First-principles data

Crystal & Symmetry & System & Theory & Remark & Result \\
\hline
vanadium aluminum carbide V$_{2}$AlC & P6$_{3}$/mmc, #194 & In$_{C}$ & RPBE on r2SCAN geometries & not checked against measurements & heat of solution of indium (references: bulk In, diamond-phase carbon) 8.78 eV \\
amorphous SiO2 on amorphous InGaZnO4 & - & O atom (bonded to 1 O at 1.46 Å, 1 Zn at 2.13 Å, 1 Ga at 2.25 Å and 1 In at 2.35 Å; bonded to the added O; 3.3 Å into the amorphous InGaZnO4 from the interface) at interstitial O (charge 0; 3.2 Å into the amorphous InGaZnO4 from the interface) in a stack & HSE06 hybrid DFT & one small model of the interface; includes a wider rearrangement of the stack & q$_{IAO}$(O) in the ground state -0.55 e \\
NiAl & Pm-3m & F-O pair (F off-centre on a vacant Ni site and O off-centre on a vacant Ni site), CsCl type structure, 108-site supercell, 2.40 Å apart, on lattice sites 2.86 Å apart, sharing no host neighbours, F beside 2 Al, O beside 4 Al & r2SCAN meta-GGA & - & minimum O-Al distance 1.92 Å; off-center displacement of O 1.33 Å \\
amorphous indium-gallium oxide (1:5 In:Ga) & - & Ga atom (neighbours O at 1.90, 1.91, 1.93 and 1.94 Å; H at 1.71 Å; nearest metal Ga at 2.84 Å; 1.71 Å from the defect) at an O vacancy with one H 2.9 Å away (charge -1; as H on metal; the missing O was bonded to 4 Ga; the metals nearest to the vacant site are Ga at 1.4 Å, Ga at 1.5 Å, Ga at 2.4 Å, Ga at 3.5 Å and Ga at 3.8 Å) & LAK ΔSCF on r2SCAN geometries & not checked against measurements; a learned potential made the glass; metals trap two of the electrons, and in HSE06 such forms are almost never as stable as charge +1; without the cell's charged background, about 0.2 eV higher per unit of positive charge & Ga 2p core-level shift (CLS) from the mean Ga binding energy in the pristine film -0.17 eV \\
gaseous P(iPr)Cl2 & - & name: dichloro(isopropyl)phosphine & binary-encounter-Bethe (BEB) theory on G0W0 levels//ωB97X-D3(BJ) & this method missed its lab check & total electron-impact ionization cross section at the peak 19.1 Å² \\
C on N's site with added H near the interface of SiO2 on the polar faces of GaN & - & Ga-face GaN(0001)/SiO$_{2}$, interface no. 1, 3.9 Å on the GaN side & HISS & one site in one model; not checked against measurements & binding energy of H relative to a free H atom (positive if bound), charge state +1 before and after binding 3.30 eV; binding energy of H relative to a free H atom (positive if bound), charge state 0 before and after binding 3.45 eV; binding energy (BE) relative to gas-phase atomic H (E$_{F}$ − E$_{VBM}$ = 0 in GaN, positive means bound) 3.30 eV; E$_{b}$ vs. free H atom (E$_{F}$ = E$_{v}$ + E$_{g}$/2 in GaN, > 0 if bound) 2.61 eV; H removal energy referenced to the free atom at E$_{F}$ = E$_{v}$ + E$_{g}$ of GaN (positive if bound) 0.58 eV \\
MoO$_{2}$F$_{2}$(ads) on C$_{2}$H$_{5}$-precovered Mo(110) with a C$_{2}$H$_{5}$ areal density of 3.6 × 10^14 cm⁻² & - & lateral cell area: 1.12 nm² & r2SCAN+rVV10//rev-vdW-DF2 & the same calculation in rev-vdW-DF2 missed its lab check on clean surfaces & E$_{ad}$ (negative = bound) -4.45 eV \\
bare Ir(111) & - & surface Ir atom (bonded to 9 Ir, and to N of the adsorbate; 0.2 Å above the adsorbate-free surface's top heavy atom) beside reacted Co(CO)3(NO) (split into C2CoNO3 (on Ir) and CO (on Ir)), coverage 0.98 per nm² & r2SCAN on r2SCAN+rVV10 geometries & other products may be lower & ground-state Bader charge of Ir 0.10 e; Bader atomic charge q(Ir) in the core-hole final state, hole charge counted -0.05 e \\
H$_{2}$O$_{2}$ adsorbate on θ-TaN(0001) with 100% NH occupancy of the next N layer sites & - & adsorbed as the whole molecule, 1.12 per square nanometre & r2SCAN+rVV10 & an idealized termination & surface deformation energy 0.07 eV; adsorbate preparation energy 0.01 eV; adsorbate-surface interaction energy E$_{int}$ at the adsorbed geometry -0.55 eV; ΔE$_{c}$,nl on adsorption (nonlocal dispersion term) -0.15 eV; change in zero-point vibrational energy on adsorption 0.05 eV; highest harmonic vibrational frequency of the adsorbate 3748 cm^-1 \\
H-passivated Si(001)-(2×1) with +1.5% biaxial in-plane strain & - & reaction Si3H8(g) + H* → SiH3* + Si2H6(g) (exchange with a surface group; the molecule's Si atom gives one of its own H atoms to the leaving group, and takes the surface's) at a surface Si atom, lateral cell area of 2.44 nm² & transition-state theory on r2SCAN+rVV10 & not checked against measurements & base-10 logarithm of the per-site rate (s⁻¹, per free site) of barrier crossing from the gas at 1 Torr and 400 °C -10.2; base-10 logarithm of the per-site rate (s⁻¹, per free site) of barrier crossing from the gas at 1 Torr and 600 °C -7.4; base-10 logarithm of the per-site rate (s⁻¹, per free site) of barrier crossing from the gas at 1 Torr and 800 °C -5.6; base-10 logarithm of the per-site rate (s⁻¹, per free site) of barrier crossing from the gas at 1 Torr and 1000 °C -4.4; log k (base 10, s⁻¹) referenced to the adsorbed state, T = 400 °C -1.2; log k (base 10, s⁻¹) referenced to the adsorbed state, T = 600 °C 2.1 \\
fluorinated β-Ga2O3(010), with 2.9 terminal F and 8.7 bridging F per nm² & - & Cl atom (in Cl3Hf; bonded to Hf, and to Ga of the surface) of reacted HfCl4 (split into Cl3Hf (on F and Ga) and Cl (on Ga)), coverage 0.73 per nm² & r2SCAN ΔSCF on r2SCAN+rVV10 geometries & not checked against measurements; the surface is metastable, as it has a lower form; other products may be lower & Cl 2p3/2 binding energy shift relative to Cl bonded to Hf in gas-phase HfCl$_{4}$ -0.33 eV; Cl 2p3/2 binding-energy shift excluding final-state relaxation, relative to Cl bound to Hf in gaseous HfCl$_{4}$ 0.76 eV; screening contribution to the Cl 2p3/2 binding energy shift with respect to Cl bound to Hf in gaseous HfCl$_{4}$ -1.09 eV \\
SiH$_{3}$ adsorbed on Si-terminated PtSi(011) (b < a < c) precovered with 17.7 Pt nm⁻² & - & lateral cell area: 1.58 nm² & optB88-vdW//rev-vdW-DF2 & the same calculation in rev-vdW-DF2 missed its lab check on clean surfaces; a bond is so stretched that an adsorbate may be little more than its pieces & E$_{f}$ (vs. SiH$_{4}$(g), H$_{2}$(g)) -1.66 eV; change in adsorption energy relative to the clean surface (positive = weaker binding) -0.76 eV \\
the reaction CHCHCCC* → C2H2* + CCC* on Co/Si-terminated CoSi2(110) & - & - & harmonic transition-state theory on optB88-vdW//rev-vdW-DF2 & the same calculation in rev-vdW-DF2 missed its lab check on barriers; a much lower path may exist & base-10 logarithm of the forward reaction rate constant in s⁻¹ at 200 °C -8.1; base-10 logarithm of the forward reaction rate constant in s⁻¹ at 300 °C -4.4; base-10 logarithm of the forward reaction rate constant in s⁻¹ at 400 °C -1.7; log10 of the reverse rate coefficient in s⁻¹ per surface site at 300 °C, for unit coverages of the reacting species 4.6 \\
wurtzite AlN & P6$_{3}$mc, #186 & (Ga$_{Al}$ + N$_{i}$) complex, charge state +2, total spin 1/2, approximate point group C1 & HSE06 hybrid DFT & - & total spin population on the Al atoms 0.08 electrons; total spin population on the Ga atoms 0.00 electrons; total spin population on the N atoms 0.93 electrons \\
La-doped, O-deficient tetragonal Hf$_{0.5}$Zr$_{0.5}$O$_{2}$ (P42/nmc) with La on 12.5% of cation sites and compensating vacancies on 3.12% of O sites & - & coherent with the (111) plane of the polar phase at -2% biaxial strain, in its own most stable orientation, one SQS supercell (Hf$_{14}$Zr$_{14}$La$_{4}$O$_{62}$) & HSE06 on r2SCAN+rVV10 geometries & not checked against measurements; the tetragonal cell is distorted, and is tetragonal only on average & calculated band gap E$_{g}$ (counting any defect levels) 5.39 eV \\
tetragonal BaTiO3 & P4mm & Rh on Ba's site & r2SCAN meta-GGA & the perfect host is probably unstable at 0 K & nearest-neighbor Rh-O distance (charge state 0) 2.00 Å; Δr(Rh) from the lattice site, q = 0 1.38 Å; nearest-neighbor Rh-O distance (charge state -1) 2.07 Å; Δr(Rh) from the lattice site, q = -1 1.64 Å \\
alpha-quartz O$_{2}$Si & - & (Hf$_{Si}$ + Mg$_{Si}$) complex, charge -1, spin 1/2, about C1 symmetry, nucleus: Si with 4 O at 1.61 to 1.62 Å, 3.14 Å from the atom with the most spin & PBEsol on HSE06 geometries & HSE06, which gave the structure, may spread the hole too far; the isotropic part lacks core polarization & ²⁹Si Fermi contact term 0.41 MHz; b(²⁹Si) (A∥ = a + 2b) -0.39 MHz \\
zircon (O$_{4}$SiZr) & - & (La$_{Zr}$ + V$_{O}$) complex, charge +2, spin 1/2, about C1 symmetry, nucleus: O with 1 Si at 1.65 Å and 2 Zr at 2.19 to 2.29 Å, 2.29 Å from the atom with the most spin & r2SCAN on HSE06 geometries & the defect's images may have set the spin's place; in a test radical the isotropic part was over 25% off the all-electron value & ¹⁷O isotropic hyperfine coupling constant -58.7 MHz; A$_{dip}$(¹⁷O) (A∥ = A$_{iso}$ + 2A_dip) -49.7 MHz \\
Nb/N co-doped SrZrO$_{3}$ perovskite (1 Nb replacing Zr and 1 N replacing O per 8 f.u.) & - & most stable configuration found, fully relaxed, P1 symmetry, pseudocubic a ≤ b ≤ c & DFT (PBEsol) & not checked against measurements & cell length a 4.067 Å; unit-cell edge length b 4.075 Å; c 4.105 Å; volume per f.u. 68.03 Å³; mean angle subtended at a shared anion by adjacent octahedral cations 155.9 °; largest cell-angle deviation Δθ$_{max}$ from 90° 0.4 ° \\
m-O$_{2}$Zr & - & (Ca$_{Zr}$ + Cl$_{O}$) complex, charge -2, spin 1/2, on the O site with 3 Zr at a mean 2.09 Å, about C1 symmetry, nucleus: Ca with 6 O at 2.21 to 2.45 Å and 1 Cl at 2.66 Å, part of the defect, 3.63 Å from the atom with the most spin & DD-PBE0 on HSE06 geometries & - & ⁴³Ca nuclear quadrupole coupling constant -2.70 MHz; Voronoi atomic spin population ρ 0.001 electrons \\
Cu & Fm-3m, #225 & Au solute atom at the (111) surface, unreconstructed vicinal (332) surface, close-packed B-type steps (triangular microfacet), terrace width 11.7 Å, one Au atom per 7.6 Å of step length & RPBE on rescaled PBEsol geometries & the same calculation in r2SCAN+rVV10 missed its lab check & energetic preference for the best step site over the best terrace site (positive for accumulation at steps) 0.07 eV; change in step formation energy per unit length when Au moves from a terrace site to a step site -9 meV/Å; base-10 logarithm of the occupation of the most favourable step site relative to the most favourable terrace site (dilute Boltzmann approximation, 25 °C) 1.2; base-10 logarithm of the occupation of the most favourable step site relative to the most favourable terrace site (dilute Boltzmann approximation, 200 °C) 0.8; base-10 logarithm of the occupation of the most favourable step site relative to the most favourable terrace site (dilute Boltzmann approximation, 400 °C) 0.5 \\
amorphous indium-zinc oxide (1:5 In:Zn) & - & Zn atom (bonded to 4 O; 2.62 Å from the defect) at interstitial H (charge +1; as a hydroxyl; nearest metals Zn at 2.4 Å, Zn at 2.4 Å, Zn at 2.6 Å, Zn at 2.6 Å and In at 2.7 Å) & LAK on r2SCAN geometries & such values missed their lab check; a learned potential made the glass & ⁶⁷Zn quadrupolar coupling constant C_Q 17.1 MHz \\
a-Al$_{2}$O$_{3}$ with Pt(111) top and bottom electrodes & - & mean line of the regular O atoms 3 to 5.5 Å from the metal in the amorphous Al2O3 in a stack & LAK ΔSCF on r2SCAN geometries & one small model of the interface; the oxide's binding energies are probably too high & O 1s XPS peak position in binding energy (E$_{F}$ = 0, calibrated to one measured peak) 530.63 eV \\
hexagonal GaN & - & (Fe$_{Ga}$ + P$_{N}$) complex, charge 0, spin 5/2, about C3v symmetry, nucleus: P with 3 Ga at 2.22 Å and 1 Fe at 2.25 Å, part of the defect, 2.25 Å from the atom with the most spin & r2SCAN on HSE06 geometries & the isotropic part lacks core polarization & ³¹P Fermi contact hyperfine constant 67.7 MHz; ³¹P anisotropic hyperfine coupling constant b (A∥ = a + 2b) 10.7 MHz \\